We ran r²SCAN+rVV10 on an O vacancy with added 2 H near the interface of amorphous HfO2 on monolayer MoS2 (1.1 Å into the amorphous HfO2 from interface 1) (remark: one site in one model; the defect moves or rebonds away from this site; a lower structure may be missing; the passivant doesn't stay bonded at the defect; not checked against measurements) and found that its binding energy (positive if bound) relative to 2 separate atoms of interstitial H 5.4 Å into the amorphous HfO2 (Fermi level at the VBM of monolayer MoS2) is -1.14 eV and its binding energy (positive if bound) relative to 2 separate atoms of interstitial H 5.4 Å into the amorphous HfO2 (Fermi level at mid-gap of monolayer MoS2) is -1.14 eV.